Simulation summary

DFT-PBEsol predicts that Al₃B₃N₃SbP₂ (P31m) has an average volume per atom of 12.3 A^3/atom.

DFT-PBEsol predicts that Ni₄In₅ (I4/mmm) has an average volume per atom of 16.3 A^3/atom.